DFT results

Formula & Case & Theory & Remark & min. O-Hf bond distance [Å] & Maximum O–Hf bond length [Å] & r(O_surf–Sn_ads) [Å] \\
\hline
clean m-HfO₂(1̄11) & surface O atom (bonded to 2 Hf, and to Sn of the adsorbate; 0.1 Å above the adsorbate-free surface's top heavy atom) beside the adsorbed product of the step Sn(NMe2)4 → Sn(NMe2)3* + NMe2*, coverage 0.76 × 10¹⁴ cm⁻² & r2SCAN+rVV10 & the product may have lower forms & 2.11 & 2.18 & 1.98 \\